DFT results

Crystal  Case  Method  Remark  Stable charge q for E_V ≤ E_F ≤ E_C of Ge [e]
B on Ge's site near the interface of GeO2 on Ge(001)  3.6 Å into the Ge from interface 1  HSE06  one site in one model; shallow levels aren't counted  -1